{"compound": "Si–O bond scission in Si(OH)3-OSiH3, a molecular model of SiO2, via acidic hydrolysis with H3O⁺ in water", "system": "associative pathway, 6 additional explicit waters, etchant concentration 1 mol/L", "method": "r²SCAN-D4/SMD//B3LYP-D4", "remark": "this method missed its lab check; the change with temperature is unreliable; probably too high, as the hydronium must stay beside the bond", "log10 of the per-bond transition state theory rate in s⁻¹ at 80 °C in 1 M etchant": 1.6, "log10 of the per-bond transition state theory rate in s⁻¹ at 160 °C in 1 M etchant": 1.8}
{"compound": "oxygen vacancy with incorporated hydrogen near the interface between amorphous HfO2 and the amorphous SiO2 beneath it", "system": "in the amorphous HfO2, 2.7 Å away from interface 1", "method": "HSE06 hybrid DFT", "remark": "one site in one model; includes a wider rearrangement of the stack; not checked against measurements", "energy required to remove the H atom to a free atom, with the Fermi level at the CBM of amorphous HfO2 [eV]": 4.03}
{"compound": "a-In–Ga–Zn–O with cation ratio In:Ga:Zn = 5:1:3", "system": "O atom (bonded to 4 In; 2.89 Å from the defect) at an O vacancy (charge 0; the missing O was bonded to 2 In and 2 Zn; nearest metals Zn at 1.6 Å, Zn at 1.7 Å, In at 2.0 Å, In at 2.3 Å and Ga at 3.3 Å)", "method": "r2SCAN meta-GGA", "remark": "such values missed their lab check; a learned potential made the glass; the structure isn't a minimum in HSE06", "NQCC C_Q for ¹⁷O [MHz]": 3.10, "quadrupole asymmetry parameter η": 0.78}
{"compound": "α-cristobalite SiO2(101) with 4.9 single silanols per nm²", "system": "band of the antisymmetric C-H stretch of CH3 bonded to N (the lower in wavenumber of 2 such; 2 modes per cell) at the reacting site before the step O-Hf(C5H5)(NMe2)(OH)* + H2O → O-Hf(C5H5)(OH)2* + HNMe2 (earlier: HfCp(NMe2)3 binds at O-H and loses NMe2 as HNMe2, then H2O replaces the grafted group's NMe2 with OH, releasing HNMe2), 1.6 nm² cell", "method": "GGA-PBEsol", "remark": "not checked against measurements; rough, from few k-points", "absolute IR intensity A per cell (E ∥ surface, both directions summed) [km/mol]": 48}
{"compound": "hexagonal molybdenum monocarbide", "space_group": "P-6m2, hexagonal", "system": "diffusion of interstitial Zn", "method": "RPBE on r²SCAN geometries", "remark": "not checked against measurements", "in-plane migration barrier, (001) plane [eV]": 1.83, "Em (3D), upper bound [eV]": 4.60, "dissolution energy of Zn at the rate-limiting saddle point (reference: bulk zinc) [eV]": 8.58}
{"compound": "gas-phase addition step W((CH3)3CN)2(N(CH3)2)2 + CH3OH → W((CH3)3CNH)((CH3)3CN)(N(CH3)2)2(CH3O)", "method": "transition-state theory with Eckart tunneling on r²SCAN-D4//ωB97X-D3(BJ)", "remark": "not checked against measurements; may be far slower at low pressure", "common logarithm of the high-pressure limiting rate coefficient in cm³ molecule⁻¹ s⁻¹ at 100 °C": -18.5, "common logarithm of the high-pressure limiting rate coefficient in cm³ molecule⁻¹ s⁻¹ at 200 °C": -18.0, "common logarithm of the high-pressure limiting rate coefficient in cm³ molecule⁻¹ s⁻¹ at 300 °C": -17.6, "common logarithm of the high-pressure limiting rate coefficient in cm³ molecule⁻¹ s⁻¹ at 400 °C": -17.2}
{"compound": "the reaction N2H4* → NH2NH* + H* on Ru(0001) precovered with 2.0 CH2CHCHCH2 per nm²", "system": "1.02 nm² cell", "method": "r²SCAN+rVV10//rev-vdW-DF2", "remark": "the same calculation in rev-vdW-DF2 missed its lab check on clean surfaces' barriers", "activation energy from the adsorbed reactant [eV]": 0.79, "Ea,rev (from separately adsorbed products) [eV]": 1.67, "ΔEa,app (covered − clean), with gas-phase reference states [eV]": 0.47}
{"compound": "HZO", "space_group": "Pc, monoclinic", "system": "S-for-O substitution, O site, 1 Hf + 2 Zr neighbours at a mean 2.11 Å, net moment 0 μB at charge 0 and 1 μB at charge -1, metastable form at charge 0", "method": "HISS", "remark": "such values missed their lab check", "relaxation energy in charge state 0, from the equilibrium geometry of charge state -1 [eV]": 0.91, "SHR in charge state 0, from the geometry of charge state -1": 18, "ħΩ (charge 0, 0/-1 configuration coordinate) [meV]": 42, "ħΩ (charge -1, 0/-1 configuration coordinate) [meV]": 37}
{"compound": "w-Al0.75Sc0.25N:(Hf,C) with Hf substituting 4.17% of cations and C substituting 4.17% of anions", "system": "zero external stress, single Al34Sc12Hf2C2N46 SQS cell, concerted ferroelectric switching via layered hexagonal geometry", "method": "GGA-PBEsol", "remark": "the same calculation in r2SCAN+rVV10 missed its lab check; real films switch at far lower fields", "intrinsic coercive field from the maximum slope of the switching path, forward [MV/cm]": 10.6, "backward intrinsic coercive field (maximum-slope estimate from the switching path) [MV/cm]": 11.4}
{"compound": "second transition state in the aqueous cleavage of the Si-O bond of Si(C(CH3)3)(OH)2-OSiH3 (a cluster model of a low-k film or a silane's monolayer) by water (helped by H3PO4)", "system": "3 further explicit waters, etchant at 1 mol/L, associative path; at this point: Si-O breaks and H transfer", "method": "B3LYP-D4/C-PCM", "remark": "a structure keeps a stray imaginary mode", "Si–O_LG distance (LG: leaving group) [Å]": 2.031, "magnitude of the imaginary vibrational frequency [cm-1]": 586}
{"compound": "H elimination from cyclo[CH2CH2CH2CHCHCH]* on Ir(100) to give chd* + H*", "system": "chd: 1,3-cyclohexadiene", "method": "RPBE//rev-vdW-DF2", "remark": "not checked against measurements", "reaction energy for separately adsorbed reactants and products [eV]": -0.42}
{"compound": "near-interfacial As vacancy in the HfO2/GaAs(001) heterostructure (Ga-terminated substrate)", "system": "1.8 Å from interface 1 toward the GaAs bulk, top cation-terminated (001) GaAs/HfO2 boundary, bonds to 4 Ga", "method": "HISS", "remark": "one site in one model; the same calculation in HSE06 missed its lab check", "+3/+1 CTL relative to the GaAs VBM [eV]": 0.30, "+1/0 CTL relative to the GaAs VBM [eV]": 1.19, "0/-1 CTL relative to the GaAs VBM [eV]": 1.16}
{"compound": "wurtzite GaN", "space_group": "P63mc", "system": "Ir on Ga's site, in its lowest form at each charge", "method": "HSE06 hybrid DFT", "remark": "a doubtful electronic state; it may have changed its form; not checked against measurements", "formation energy at -2% (001) biaxial strain relative to the unstrained crystal, charge state +1, Fermi level at the valence band maximum [meV]": 232}
{"compound": "CH2CHCH2-precovered (5.2 nm⁻²), Si-terminated NiSi2(111) with adsorbed Si2Cl6", "system": "1.15 nm² of surface per periodic cell", "method": "rev-vdW-DF2", "remark": "the surface itself rearranges; the layer has a lower arrangement that the search missed; the search may have missed a lower arrangement of the layer", "Cl–Si bond distance in the adsorbate [Å]": 2.05, "adsorbate Si–Si bond length [Å]": 2.37}
{"compound": "Re_1 on clean RuAl(110)", "method": "rev-vdW-DF2", "adatom–Ru bond length (shortest) at the most stable site [Å]": 2.28, "zad − z_top(clean) at the lowest-energy site [Å]": 1.60, "Bader charge q in the most favorable site [e]": -0.57, "adatom spin moment magnitude (Hirshfeld) at the preferred adsorption site [μB]": 0.00}
{"compound": "O vacancy occupied by two H in amorphous Ga-Zn oxide with Ga:Zn = 5:1", "method": "DD-PBE0", "remark": "a learned potential made the glass; not checked against measurements", "standard deviation among sites of the lowest energy barrier for two metal-bonded hydrogen atoms to combine into H2 in a single hop (charge 0) [eV]": 0.24}
{"compound": "a-In-Zn-O (In:Zn = 2:1) containing an H_i defect", "system": "168-atom supercell, sample 4", "method": "r²SCAN + transition-state theory", "remark": "a learned potential made the glass; the activation energy is too high, to judge by measurements", "activation energy of the defect diffusion coefficient, charge +1, 100–400 °C [eV]": 1.22, "lg(D0 / cm² s⁻¹), charge state +1, Arrhenius fit over 100–400 °C": -1.8}
{"compound": "a rearranged form of bare monoclinic ZrO2(001), after adsorbing 2.8 HF per nm²", "system": "1.07 nm² cell", "method": "r²SCAN+rVV10", "remark": "a rebuilt layer, which a real surface needn't reach", "pre-modification mean Bader charge of surface Zr that becomes bonded to 1 added F [e]": 2.62, "mean atoms-in-molecules (AIM) Bader charge after the modification for surface Zr having 1 added F in its coordination shell [e]": 2.69, "initial mean bond distance to back-bonded O neighbours, intact bonds, for surface Zr that takes up 1 added F [Å]": 2.116, "mean d(Zr–O) of intact back bonds, post-modification, surface Zr with 1 added F [Å]": 2.165}
{"compound": "near-interface N_O plus H in an a-Al2O3/a-InGaZnO4 stack", "system": "in the amorphous Al2O3, 2.7 Å away from interface 1", "method": "HSE06 hybrid DFT", "remark": "one site in one model; the passivant doesn't stay bonded at the defect", "integrated spin density in charge state +3 [μB]": 1, "max. Hirshfeld spin per atom (N, q = +3) [μB]": 0.62}
{"compound": "SiH3Cl precursor or reactant on an unpassivated monoclinic HfO2(-111) surface", "system": "molecular adsorbate, areal density 0.76 nm⁻²", "method": "r²SCAN+rVV10", "remark": "partly dissociated, with a bond stretched by over 18%; at best metastable, as a reacted form is lower in r2SCAN+rVV10", "Q_Bader(adsorbate), net [e]": 0.27, "vacuum energy level shift on adsorption [eV]": 0.51}
{"compound": "organosilicate glass (SiCOH) with one methyl group to three Si (modelled as Si30C10O55H30)", "system": "reaction Si-CH3 + H2S → Si-SH + CH4 of one molecule with one Si-CH3 bond, lowest found in a search over such bonds", "method": "PBE0-D3(BJ) on r²SCAN+rVV10 geometries", "remark": "barely checked against measurements; the glass is a bond-switching model; probably about 0.2 eV too low, to judge by coupled cluster on molecules", "transition-state energy relative to the gas-phase molecule and pristine glass [eV]": 2.02}
{"compound": "cubic ruthenium monosilicide", "space_group": "Pm-3m, cubic", "system": "diffusion of interstitial vanadium", "method": "optB86b-vdW on r²SCAN geometries", "remark": "not checked against measurements; a lower path may be missing", "Em (3D) [eV]": 0.24, "dissolution energy of V at the rate-limiting saddle point (reference: bulk vanadium) [eV]": 6.58, "Em for the direct interstitial mechanism, solute never residing on a host site [eV]": 0.16}
{"compound": "Zn on Hf's site near the interface of amorphous HfO2 on amorphous InGaZnO4", "system": "5.5 Å into the amorphous HfO2 from interface 2, at a site bonded to 7 O", "method": "HSE06 hybrid DFT", "remark": "one site in one model; involves a charge at which the stack's own anions bond to each other; this method missed its lab check", "effective correlation energy U for defect charge q = -1 [eV]": -0.89}
{"compound": "amorphous In-Ga oxide (In:Ga = 2:1)", "system": "O atom (bonded to 3 In; 3.85 Å from the defect) at interstitial H (charge -1; as a hydroxyl; nearest metals Ga at 2.4 Å, In at 2.6 Å, Ga at 2.8 Å, In at 3.0 Å and In at 3.1 Å)", "method": "r2SCAN meta-GGA", "remark": "not checked against measurements; a learned potential made the glass; metals trap two of the electrons, and in HSE06 such forms are almost never as stable as charge +1; without the cell's charged background, about 0.2 eV higher per unit of positive charge; with the core hole its sign may differ", "initial-state ΔBE(O 1s) vs. the O mean in the defect-free film [eV]": -0.77, "ΔEB(O 1s, initial state) with respect to the same site in the defect-free cell [eV]": -0.10}
{"compound": "cubic ScAl", "space_group": "Pm-3m, cubic", "system": "Sn-for-Al substitution", "method": "RPBE on r²SCAN geometries", "remark": "not checked against measurements", "heat of solution of tin (references: bulk Sn and bulk Al) [eV]": 0.15}
{"compound": "Y,F-codoped polar orthorhombic HfO2 (Pca2₁) with Y on 3.12% of cation sites and F on 1.56% of anion sites", "system": "no applied stress, one SQS realization with cell contents Hf31YO63F", "method": "GGA-PBEsol", "remark": "not checked against measurements", "bulk modulus K (VRH) [GPa]": 218, "Hill-averaged shear modulus [GPa]": 111}
{"compound": "Al(C2H5)3 on Al/Sc-terminated Al3Sc(111) in the presence of preadsorbed N(CH3)2 (3.4 × 10¹⁴ cm⁻²)", "system": "1.16 nm² of surface per periodic cell", "method": "rev-vdW-DF2", "Al–C bond distance in the adsorbate [Å]": 1.98, "adsorbate C–C bond length [Å]": 1.54}
{"compound": "gaseous TiO(OH)2", "system": "name: dihydroxooxotitanium", "method": "binary-encounter-Bethe (BEB) theory on G0W0 levels//ωB97X-D3(BJ)", "remark": "not checked against measurements", "total ionisation cross section σ_ion for 100 eV electrons [Å²]": 9.35, "total ionisation cross section σ_ion for 200 eV electrons [Å²]": 8.03, "total ionisation cross section σ_ion for 500 eV electrons [Å²]": 5.04, "total ionisation cross section σ_ion for 1000 eV electrons [Å²]": 3.14}
{"compound": "the transition state of the gas-phase reaction CoCp2 + C6H5OH → Co(OC6H5)Cp + CpH", "system": "quartet path; second reactant: a molecular model of a phenolic hydroxyl; surface modeled: an oxidised carbon mask, or a resist", "method": "ωB97X-D3(BJ)", "r(H–C) for the bond being formed [Å]": 1.32, "BO_Mayer(H–C) of the forming bond": 0.54}
{"compound": "β-Si3N4(10-10) surface terminated with 4.5 NH2 and 4.5 NH per nm²", "system": "band of the symmetric N-H stretch of hydrogen-bonded NH2 bonded to Si (one mode per cell) at the reacting site after the step N-H* + HfCl4 → N-HfCl3* + HCl, cell covering 1.3 square nanometres", "method": "r²SCAN+rVV10", "remark": "not checked against measurements; the product may have lower forms", "out-of-plane IR intensity per cell [km/mol]": 1.9}
{"compound": "reaction SiN(CH3)2* → N(CH3)2* + Si* on Ni/Si-terminated NiSi(010) (axes b < a < c)", "method": "harmonic transition-state theory on r²SCAN+rVV10//rev-vdW-DF2", "remark": "the same calculation in rev-vdW-DF2 missed its lab check on barriers", "log10 of the rate constant of the forward reaction in s⁻¹ at 200 °C": 10.7, "log10 of the rate constant of the forward reaction in s⁻¹ at 300 °C": 11.2, "log10 of the rate constant of the forward reaction in s⁻¹ at 400 °C": 11.5, "lg(k_rev/s⁻¹) at 300 °C, site-normalised, unit coverages": 11.1}
{"compound": "the aqueous conversion of [Ce(C6H4NO2)(H2O)7]²⁺ (capped square antiprismatic, doublet, ligand bound by 1 carboxyl O and 1 ring N) to [Ce(C6H4NO2)(H2O)8]²⁺ (capped square antiprismatic, doublet, ligand bound by 1 carboxyl O)", "system": "balanced by liquid water; ligand, in any protonation state: picolinate", "method": "LC-ωPBE-D3(BJ)/SMD//B3LYP-D4 with no outer waters", "remark": "not checked against measurements", "ΔG°(25 °C) [kJ/mol]": 17.2}